DFT results

Calculations on the reaction AsH3(g) → AsH2* + H* (dissociative adsorption; AsH2 goes to the Si atom and H to the Ge atom) at the two atoms of one dimer (bare Si and bare Ge) on clean Si(001)-2x1 (cell cross-section 2.36 nm² parallel to the surface) with transition-state theory on HSE06-D3(BJ)//r2SCAN+rVV10 (remark: r2SCAN+rVV10 missed its lab check on barriers) yield a log10 of the gas-surface reaction rate in s⁻¹ per free site at a reactant gas pressure of 1 Torr and 600 °C of 4.6, a log10 of the gas-surface reaction rate in s⁻¹ per free site at a reactant gas pressure of 1 Torr and 800 °C of 4.3, a log10 of the gas-surface reaction rate in s⁻¹ per free site at a reactant gas pressure of 1 Torr and 1000 °C of 4.1, a log10(k/s⁻¹) from the adsorbed state at 400 °C of 7.0, a log10(k/s⁻¹) from the adsorbed state at 600 °C of 8.3 and a log10(k/s⁻¹) from the adsorbed state at 800 °C of 9.1.
With transition-state theory on HSE06-D3(BJ)//r2SCAN+rVV10 with a ωB97M-V cluster correction, we obtain for the reaction GeH4(g) + H* → GeH3* + H2(g) (exchange with a surface group; the two bonds swap partners) at a surface Si atom on strained Si(001)-2x1:H (+3.0% in-plane, negative for compression) (cell cross-section 2.51 nm² parallel to the surface) (remark: not checked against measurements; a lower path may exist) a log10 of the gas-surface reaction rate in s⁻¹ per free site at a reactant gas pressure of 1 Torr and 400 °C of -16.0, a log10 of the gas-surface reaction rate in s⁻¹ per free site at a reactant gas pressure of 1 Torr and 600 °C of -11.3, a log10 of the gas-surface reaction rate in s⁻¹ per free site at a reactant gas pressure of 1 Torr and 800 °C of -8.4, a log10 of the gas-surface reaction rate in s⁻¹ per free site at a reactant gas pressure of 1 Torr and 1000 °C of -6.3, a log10(k/s⁻¹) from the adsorbed state at 400 °C of -8.8 and a log10(k/s⁻¹) from the adsorbed state at 600 °C of -3.9.
With transition-state theory on RPBE//r2SCAN+rVV10, we obtain for the ligand transfer O* + MoF6 → O-MoF5* + F*, which hands F to a top Mo atom (originally bonded to 6 O) on bare (010) surface of α-MoO3 (simulation cell with a 1.29 nm² cross-section parallel to the surface) (remark: not checked against measurements; a higher saddle may lie on the way; a lower path may exist; the slab may be too thin) a log10 of the rate of passing over the activation barrier in s⁻¹ per available site, gas reactant at 1 Torr, 150 °C of -22.3, a log10 of the rate of passing over the activation barrier in s⁻¹ per available site, gas reactant at 1 Torr, 250 °C of -17.9 and a log10 of the rate of passing over the activation barrier in s⁻¹ per available site, gas reactant at 1 Torr, 350 °C of -14.9.
Calculations on the etch step SF6(g) → 3 F (each on 2 Ag) + SF3 (near the surface, with no covalent bond to it), where the SF3 is held as a cation (SF6 breaking its S-F bond) on (111)-oriented silver with a clean surface (simulation cell with a 1.15 nm² cross-section parallel to the surface) with transition-state theory on r2SCAN+rVV10 (remark: not checked against measurements; a structure isn't fully relaxed) yield a log10 of the rate of passing over the activation barrier in s⁻¹ per available site, gas reactant at 1 Torr, 25 °C of 2.1, a log10 of the rate of passing over the activation barrier in s⁻¹ per available site, gas reactant at 1 Torr, 250 °C of 3.1, a log10 of the rate of passing over the activation barrier in s⁻¹ per available site, gas reactant at 1 Torr, 600 °C of 4.0, a log10(k/s⁻¹) from the adsorbed state at 25 °C of 8.3, a log10(k/s⁻¹) from the adsorbed state at 250 °C of 10.9 and a log10(k/s⁻¹) from the adsorbed state at 600 °C of 12.3.
Calculations on the reaction H2S(g) → SH* + H* (dissociative adsorption) at two bonded surface atoms (bare Ge and bare Ge) on otherwise H-covered Ge(110) (1.36 nm² cell) with transition-state theory on r2SCAN+rVV10 (remark: this method missed its lab check on barriers) yield a log10 of the gas-surface reaction rate in s⁻¹ per free site at a reactant gas pressure of 1 Torr and 300 °C of 4.7, a log10 of the gas-surface reaction rate in s⁻¹ per free site at a reactant gas pressure of 1 Torr and 400 °C of 4.3, a log10 of the gas-surface reaction rate in s⁻¹ per free site at a reactant gas pressure of 1 Torr and 500 °C of 4.0, a log10(k/s⁻¹) from the adsorbed state at 300 °C of 9.7, a log10(k/s⁻¹) from the adsorbed state at 400 °C of 10.1 and a log10(k/s⁻¹) from the adsorbed state at 500 °C of 10.4.
With transition-state theory on RPBE//r2SCAN+rVV10, we obtain for the etch step (*O)3Si(CH3) + H2O(g) → (*O)3Si(OH) + CH4(g) (H2O replacing CH3) on α-cristobalite SiO2(101) surface with 4.9 single silanols/nm² (computational cell spanning 1.63 nm² in the surface plane) (remark: r2SCAN+rVV10 missed its lab check on barriers) a log₁₀[r(1 Torr, 25 °C)/s⁻¹] for reaction from the gas phase (r per free site) of -32.9, a log₁₀[r(1 Torr, 250 °C)/s⁻¹] for reaction from the gas phase (r per free site) of -18.1, a log₁₀[r(1 Torr, 600 °C)/s⁻¹] for reaction from the gas phase (r per free site) of -10.0, a log10(k/s⁻¹) for barrier crossing from the adsorbed state at 25 °C of -27.7, a log10(k/s⁻¹) for barrier crossing from the adsorbed state at 250 °C of -10.6 and a log10(k/s⁻¹) for barrier crossing from the adsorbed state at 600 °C of -1.5.
Calculations on the reaction PH3(g) + H* → PH2* + H2(g) (exchange with a surface group; the molecule's H atom bonds to the surface group's H atom, and the rest of the molecule stays on the surface) at a surface P atom on H-capped In0.5Ga0.5P(001)-2×2 (one H adsorbed on each dimer, 1.28 nm² slab cell) with transition-state theory on HSE06-D3(BJ)//r2SCAN+rVV10 (remark: not checked against measurements; one random arrangement of the alloy) yield a log10 of the gas-surface reaction rate in s⁻¹ per free site at a reactant gas pressure of 1 Torr and 400 °C of -7.3, a log10 of the gas-surface reaction rate in s⁻¹ per free site at a reactant gas pressure of 1 Torr and 550 °C of -5.5, a log10 of the gas-surface reaction rate in s⁻¹ per free site at a reactant gas pressure of 1 Torr and 700 °C of -4.2, a log10(k/s⁻¹) from the adsorbed state at 400 °C of -1.4, a log10(k/s⁻¹) from the adsorbed state at 550 °C of 0.9 and a log10(k/s⁻¹) from the adsorbed state at 700 °C of 2.5.
Calculations on the reaction C2H4(g) → C2H4* (addition to dangling bonds; one C atom bonds to each site) at two neighbouring top atoms (bare C and bare C) on otherwise H-covered 4H-SiC(000-1) (0.98 nm² cell) with transition-state theory on ωB97M-V//r2SCAN+rVV10 (remark: r2SCAN+rVV10 missed its lab check on barriers; a spin crossing wasn't calculated; its electronic state is in doubt) yield a log10 of the gas-surface reaction rate in s⁻¹ per free site at a reactant gas pressure of 1 Torr and 1100 °C of 2.7, a log10 of the gas-surface reaction rate in s⁻¹ per free site at a reactant gas pressure of 1 Torr and 1350 °C of 2.8 and a log10 of the gas-surface reaction rate in s⁻¹ per free site at a reactant gas pressure of 1 Torr and 1600 °C of 2.8.
With transition-state theory on HSE06-D3(BJ)//r2SCAN+rVV10 with a ωB97M-V cluster correction, we obtain for the reaction N-SiH3* + NH2 → N-SiH2* + NH3 (hydrogen abstraction by a radical; following N-H* + SiH3(NiPr2) → N-SiH3* + HNiPr2; the grafted Si is bonded to one NH of the surface) on NH2/NH-terminated β-Si3N4(0001) (6.0 and 6.0 nm⁻², respectively) (calculated in a cell of 1.50 square nanometers) (remark: not checked against measurements) a log10 of the pseudo-first-order rate constant (s⁻¹) for reaction of a free site with the gas at 1 Torr and 100 °C of 2.4, a log10 of the pseudo-first-order rate constant (s⁻¹) for reaction of a free site with the gas at 1 Torr and 200 °C of 2.6, a log10 of the pseudo-first-order rate constant (s⁻¹) for reaction of a free site with the gas at 1 Torr and 300 °C of 2.7 and a log10 of the pseudo-first-order rate constant (s⁻¹) for reaction of a free site with the gas at 1 Torr and 400 °C of 2.8.
With transition-state theory on r2SCAN+rVV10, we obtain for the reaction SiCl2(g) + Cl* → SiCl3* (insertion in a surface bond) at a surface Si atom on Si0.75Ge0.25(001) 2×1, Cl-covered, strained to Si, −1.0% (cell cross-section 2.36 nm² parallel to the surface) (remark: not checked against measurements; one random arrangement of the alloy) a log10 of the gas-surface reaction rate in s⁻¹ per free site at a reactant gas pressure of 1 Torr and 400 °C of 0.4, a log10 of the gas-surface reaction rate in s⁻¹ per free site at a reactant gas pressure of 1 Torr and 600 °C of 0.7, a log10 of the gas-surface reaction rate in s⁻¹ per free site at a reactant gas pressure of 1 Torr and 800 °C of 0.9, a log10 of the gas-surface reaction rate in s⁻¹ per free site at a reactant gas pressure of 1 Torr and 1000 °C of 1.0, a log10(k/s⁻¹) from the adsorbed state at 400 °C of 9.4 and a log10(k/s⁻¹) from the adsorbed state at 600 °C of 9.9.
Calculations on the ligand transfer O* + CCl4 → O-CCl3* + Cl*, which hands Cl to a top Hf atom (originally bonded to 5 O) on a-HfO2 surface, no adsorbates (simulation cell with a 1.19 nm² cross-section parallel to the surface) with transition-state theory on rev-vdW-DF2//r2SCAN+rVV10 (remark: not checked against measurements; a lower path may exist; one patch of a glass that a learned potential made) yield a log10 of the rate of passing over the activation barrier in s⁻¹ per available site, gas reactant at 1 Torr, 150 °C of 2.4, a log10 of the rate of passing over the activation barrier in s⁻¹ per available site, gas reactant at 1 Torr, 250 °C of 2.3, a log10 of the rate of passing over the activation barrier in s⁻¹ per available site, gas reactant at 1 Torr, 350 °C of 2.3, a log10(k/s⁻¹) from the adsorbed state at 150 °C of 5.7, a log10(k/s⁻¹) from the adsorbed state at 250 °C of 7.1 and a log10(k/s⁻¹) from the adsorbed state at 350 °C of 8.1.
With transition-state theory on HSE06-D3(BJ)//r2SCAN+rVV10 with a ωB97M-V cluster correction, we obtain for the reaction Si2H6(g) → SiH3* + SiH3* (dissociative adsorption; SiH3 goes to the P atom and SiH3 to the Si atom) at the two atoms of one dimer (bare Si and bare P) on otherwise H-saturated Si(001)(2×1) (cell cross-section 2.36 nm² parallel to the surface) (remark: r2SCAN+rVV10 missed its lab check on barriers) a log10 of the gas-surface reaction rate in s⁻¹ per free site at a reactant gas pressure of 1 Torr and 400 °C of 1.2, a log10 of the gas-surface reaction rate in s⁻¹ per free site at a reactant gas pressure of 1 Torr and 600 °C of 1.5, a log10 of the gas-surface reaction rate in s⁻¹ per free site at a reactant gas pressure of 1 Torr and 800 °C of 1.8, a log10 of the gas-surface reaction rate in s⁻¹ per free site at a reactant gas pressure of 1 Torr and 1000 °C of 2.0, a log10(k/s⁻¹) from the adsorbed state at 400 °C of 7.7 and a log10(k/s⁻¹) from the adsorbed state at 600 °C of 8.8.
With transition-state theory on r2SCAN+rVV10, we obtain for the reaction NH3(g) + H* → NH2* + H2(g) (exchange with a surface group; the molecule's H atom bonds to the surface group's H atom, and the rest of the molecule stays on the surface) at a surface Al atom on otherwise clean AlN(11-20) surface (cell cross-section 1.07 nm² parallel to the surface) (remark: not checked against measurements; a higher saddle may lie on the way; the barrier may be largely the molecule's release from another site) a log10 of the gas-surface reaction rate in s⁻¹ per free site at a reactant gas pressure of 1 Torr and 1100 °C of 3.8, a log10 of the gas-surface reaction rate in s⁻¹ per free site at a reactant gas pressure of 1 Torr and 1350 °C of 3.6, a log10 of the gas-surface reaction rate in s⁻¹ per free site at a reactant gas pressure of 1 Torr and 1600 °C of 3.5, a log10(k/s⁻¹) from the adsorbed state at 1100 °C of 7.2, a log10(k/s⁻¹) from the adsorbed state at 1350 °C of 8.2 and a log10(k/s⁻¹) from the adsorbed state at 1600 °C of 8.9.
With transition-state theory on RPBE//r2SCAN+rVV10, we obtain for the reaction CH3(g) + H* → CH4(g) (abstraction by a radical) at a surface C atom on H-covered diamond(001)-2×1 (cell cross-section 1.01 nm² parallel to the surface) (remark: r2SCAN+rVV10 missed its lab check on barriers) a log10 of the gas-surface reaction rate in s⁻¹ per free site at a reactant gas pressure of 1 Torr and 700 °C of 0.9, a log10 of the gas-surface reaction rate in s⁻¹ per free site at a reactant gas pressure of 1 Torr and 900 °C of 1.5 and a log10 of the gas-surface reaction rate in s⁻¹ per free site at a reactant gas pressure of 1 Torr and 1100 °C of 1.9.
With transition-state theory on r2SCAN+rVV10, we obtain for the ligand transfer F* + SiHCl(CH3)2 → Cl* + SiHF(CH3)2, which hands Cl to a top Al atom (originally bonded to 2 O and 2 F) on amorphous Al2O3 with 7.2 F/nm² (simulation cell with a 1.11 nm² cross-section parallel to the surface) (remark: this method missed its lab check on barriers; one patch of a glass that a learned potential made; the barrier may be largely the molecule's release from another site; the surface is metastable, as it has a lower form) a log10 of the rate of passing over the activation barrier in s⁻¹ per available site, gas reactant at 1 Torr, 150 °C of -1.4, a log10 of the rate of passing over the activation barrier in s⁻¹ per available site, gas reactant at 1 Torr, 250 °C of -1.1, a log10 of the rate of passing over the activation barrier in s⁻¹ per available site, gas reactant at 1 Torr, 350 °C of -0.9, a log10(k/s⁻¹) from the adsorbed state at 150 °C of 1.5, a log10(k/s⁻¹) from the adsorbed state at 250 °C of 3.6 and a log10(k/s⁻¹) from the adsorbed state at 350 °C of 5.0.
With transition-state theory on rev-vdW-DF2//r2SCAN+rVV10, we obtain for the reaction Si2H6(g) → Si2H5* + H* (dissociative adsorption; Si2H5 goes to the Sn atom and H to the Ge atom) at neighbouring atoms of two dimers in one row (bare Ge and bare Sn) on clean Ge(001)-2×1 (2.56 nm² cell) (remark: r2SCAN+rVV10 missed its lab check on barriers) a log10 of the gas-surface reaction rate in s⁻¹ per free site at a reactant gas pressure of 1 Torr and 300 °C of -1.4, a log10 of the gas-surface reaction rate in s⁻¹ per free site at a reactant gas pressure of 1 Torr and 400 °C of -1.0, a log10 of the gas-surface reaction rate in s⁻¹ per free site at a reactant gas pressure of 1 Torr and 500 °C of -0.7, a log10(k/s⁻¹) from the adsorbed state at 300 °C of 6.2, a log10(k/s⁻¹) from the adsorbed state at 400 °C of 7.0 and a log10(k/s⁻¹) from the adsorbed state at 500 °C of 7.6.